Calculated properties

According to HSE06 with spin–orbit coupling, Sr2Ca2Bi2S (I4/mmm) has a ratio of electrical conductivity to relaxation time at 600 K without doping of 0.0016 ×10¹⁸ per Ω m s and a ratio of electrical conductivity to relaxation time at 900 K without doping of 0.037 ×10¹⁸ per Ω m s.

According to HSE06 with spin–orbit coupling, BiAsS3 (Pnma) has a ratio of electrical conductivity to relaxation time at 600 K without doping of 4.7e-05 ×10¹⁸ per Ω m s.

At the r2SCAN with spin–orbit coupling level, Pb9TiO11 (P4) shows an intrinsic a-axis conductivity normalised by the relaxation time τ at 900 K of 5.9e-05 ×10¹⁸ per Ω m s and a c-axis electrical conductivity per relaxation time σ/τ of the undoped material at 900 K of 5.9e-05 ×10¹⁸ per Ω m s.

At the r2SCAN with spin–orbit coupling level, CuY3SiS7 (P63) shows an intrinsic a-axis conductivity normalised by the relaxation time τ at 900 K of 2e-05 ×10¹⁸ per Ω m s and a c-axis electrical conductivity per relaxation time σ/τ of the undoped material at 900 K of 3e-05 ×10¹⁸ per Ω m s.

At the HSE06 with spin–orbit coupling level, Cu2ZnGeSe2S2 (Fmm2) shows an intrinsic a-axis conductivity normalised by the relaxation time τ at 600 K of 7.6e-05 ×10¹⁸ per Ω m s, an intrinsic a-axis conductivity normalised by the relaxation time τ at 900 K of 0.0058 ×10¹⁸ per Ω m s, an intrinsic σ/τ along b at 600 K of 5.2e-05 ×10¹⁸ per Ω m s, an intrinsic σ/τ along b at 900 K of 0.0043 ×10¹⁸ per Ω m s, a c-axis electrical conductivity per relaxation time σ/τ of the undoped material at 600 K of 5.4e-05 ×10¹⁸ per Ω m s and a c-axis electrical conductivity per relaxation time σ/τ of the undoped material at 900 K of 0.0041 ×10¹⁸ per Ω m s.

At the r2SCAN with spin–orbit coupling level, WMo2S6 (P3m1) (remark: The undoped crystal's own electrons and holes change the coefficient by 10 μV/K or more up to 10¹⁸ per cm³ at 900 K, and the second set's often at heavier doping and lower temperature too. Those values hang on the gap, and on giving electrons and holes the same relaxation time. r2SCAN usually makes a gap too narrow. HSE06 gives these bands a gap of 1.45 eV) shows a c-axis electrical conductivity per relaxation time σ/τ of the undoped material at 600 K of 8.5e-05 ×10¹⁸ per Ω m s and a c-axis electrical conductivity per relaxation time σ/τ of the undoped material at 900 K of 0.0043 ×10¹⁸ per Ω m s.

According to HSE06 with spin–orbit coupling, Mo2Sr5N7 (P-1) has a ratio of electrical conductivity to relaxation time along the highest-conductivity axis at 900 K without doping of 1.9e-05 ×10¹⁸ per Ω m s, a σ2/τ (undoped, 900 K) of 1.7e-05 ×10¹⁸ per Ω m s and an intrinsic conductivity per relaxation time σ/τ at 900 K along the least conductive axis of 1.3e-05 ×10¹⁸ per Ω m s.

At the HSE06 with spin–orbit coupling level, AuBaTeF (P4/nmm) shows an intrinsic a-axis conductivity normalised by the relaxation time τ at 600 K of 2e-05 ×10¹⁸ per Ω m s and a c-axis electrical conductivity per relaxation time σ/τ of the undoped material at 600 K of 1.5e-06 ×10¹⁸ per Ω m s.